| compound | symmetry | system | method | remark | calculated band gap [eV] | measured |
|---|---|---|---|---|---|---|
| lithium metaniobate | Amm2, No. 38 | - | PBE0@PBE | - | 5.0 | LiNbO3 (R3c): band gap = 4.19 eV (ultraviolet reflectivity) |
| C2 Hf2 N1 Ta1 | P-3m1, No. 164 | - | LAK | - | 0.0 | - |
| ZrSnS4 | P2/m | +2% uniaxial strain along [001] | HSE06 | - | 0.3 | - |
| Ge1 Ru5 Si2 | P2/m, No. 10 | (100) biaxial strain, ε = -3% | PBEsol | - | 0.0 | - |
| Ge1 Mn1 S2 | Pmmm, No. 47 | - | PBE | - | 0.0 | - |
| TaNbO5 | P2/m | +3.38% shear strain between [010] and [100] | HSE06@PBE | doubtful: the cells may differ in a second way, such as a distortion that only some of them made, so their differences needn't come from the stated change | 3.9 | - |
| Al1 B3 N4 | Pmm2, No. 25 | under 3 GPa pressure | HSE06@PBE | - | 3.6 | - |
| C1 N2 Zr3 | P-3m1, No. 164 | (0001) biaxial strain, ε = +2% | rVV10 | - | 0.0 | - |
| Cu3Au-type ScIr3 | - | - | vdW-DF-C09 | - | 0.0 | - |
| Cd4P6ICl | C2 | -1.6% biaxial strain in the (010) plane | PBE0@PBE | - | 2.6 | - |
| Pb1 S1 Sn4 Te4 | R3m, No. 160 | - | r2SCAN | - | 0.3 | - |
| Al2 Ca1 O6 Sn1 | R32, No. 155 | under 10 GPa pressure | PBEsol | - | 1.3 | - |